First-principles data

According to HSE06-D3(BJ)//r2SCAN+rVV10, the reaction O-[C5H13O2Si]* + Hf(NMe2)4 → O-Hf(NMe2)3* + [C5H13O2Si]NMe2* (Hf(NMe2)4 = tetrakis(dimethylamido)hafnium) at a full inhibitor layer of trimethoxy(propyl)silane (bound by Si(nPr)(OMe)3 + H* → SiC5H13O2* + CH4O; 2.0 per nm²), less one molecule per cell, on amorphous TiO2 with 4.1 OH per 100 Å² of surface (1.46 nm² supercell) (remark: not checked against measurements; an unconfirmed saddle; one patch of a glass that a learned potential made) has a transition-state energy relative to the separated reactants of 0.44 eV and a reaction barrier from the adsorbed state of 1.53 eV.
According to r2SCAN+rVV10, the reaction [C6H5N]H* + GaCl3 → [C6H5N]GaCl2* + HCl at a full inhibitor layer of aniline (bound by aniline → C6H6N* + ½ H2; 2.6 per nm²) on bare Mo(110) (1.54 nm² cell) (remark: not checked against measurements; from a constrained structure, not a true saddle; the true top may be higher) has a transition-state energy relative to the separated reactants of 0.50 eV and a reaction barrier from the adsorbed state of 2.06 eV.
At the ωB97M-V//r2SCAN+rVV10 level, the reaction [C4H10N]H* + Hf(NMe2)4 → [C4H10N]Hf(NMe2)3* + HNMe2 (Hf(NMe2)4 = tetrakis(dimethylamido)hafnium) at a full inhibitor layer of butylamine (bound by BuNH2 → C4H11N*; 1.7 per nm²), less one molecule per cell, on NH2/NH-terminated amorphous Si3N4 (4.3 NH2/nm², 4.3 NH/nm²) (1.16 nm² supercell) (remark: not checked against measurements; its edge-sharing tetrahedra may be unusually reactive; one patch of a glass that a learned potential made; the slab has a lower form) shows a transition-state energy relative to the separated reactants of -0.67 eV, a reaction barrier from the adsorbed state of 1.12 eV, an energy of the adsorbed products relative to the separated reactants of -1.69 eV and a net reaction energy with reactants and products at infinite separation of -0.17 eV.
At the optB88-vdW//r2SCAN+rVV10 level, the reaction MoOF4 → MoOF3* + F* at a full inhibitor layer of acetylacetone (enol) (bound by Hacac + OH* → C5H7O2* + H2O; 3.6 per nm²), less one molecule per cell, on amorphous Al2O3 with 7.2 OH per 100 Å² of surface (1.11 nm² supercell) (remark: not checked against measurements; from a constrained structure, not a true saddle; one patch of a glass that a learned potential made; the slab has a lower form; the true top may be higher) shows a transition-state energy relative to the separated reactants of -0.93 eV, a reaction barrier from the adsorbed state of 0.30 eV and a transition-state energy difference between the inhibited and uninhibited surfaces (inhibited − uninhibited, each at its best site) of -0.39 eV.